{"compound": "V_Ga near the interface of Al₂O₃ with the As-terminated (001) face of In₀.₅Ga₀.₅As", "system": "site 2.4 Å inside In₀.₅Ga₀.₅As from interface 1, where the upper (001) face of In₀.₅Ga₀.₅As, terminated by As, meets Al₂O₃, with 4 As nearest neighbours", "method": "DFT-HSE06", "remark": "one site in one model; one charge is only metastable; includes a wider rearrangement of the stack; the carrier is trapped on other atoms nearby; not converged with the cell's size; this method missed its lab check; includes rebonding", "ε_vert(-2→-1) − E_VBM(In₀.₅Ga₀.₅As) [eV]": 0.43, "E(q = -1, geometry of q = -2) − E(q = -1, relaxed geometry) [eV]": 0.52, "ΔQ (-1/-2) [amu^½ Å]": 7.3}